{"compound": "Y substituting for Hf at the 180° domain wall on (010) in ferroelectric orthorhombic (Pca2_1) Hf0.5Zr0.5O2", "system": "with the tetragonal pattern kept and the polar layers in register, cations ordered in planes that alternate along c, at -2% biaxial strain across the polar axis, charge -1, defect at (0, 0, 0) of the non-polar parent's cell, one defect per 53 Å² of wall", "method": "r2SCAN+rVV10", "d_min(Y) at the lowest-energy domain-wall site [Å]": 2.19, "net Bader charge of Y at its preferred position at the wall [e]": 2.25, "minimum Y bond length in the lower-energy domain [Å]": 2.14, "Bader charge on Y in the energetically favoured domain [e]": 2.24}
{"compound": "Y substituting for Hf at the 180° domain wall on (100) in ferroelectric orthorhombic (Pca2_1) HfO2", "system": "with the tetragonal pattern reversed and the polar layers in register, charge -1, defect at (0, 0, 0) of the non-polar parent's cell, one defect per 51 Å² of wall", "method": "r2SCAN+rVV10", "d_min(Y) at the lowest-energy domain-wall site [Å]": 2.15, "net Bader charge of Y at its preferred position at the wall [e]": 2.24, "minimum Y bond length in the lower-energy domain [Å]": 2.15, "Bader charge on Y in the energetically favoured domain [e]": 2.24}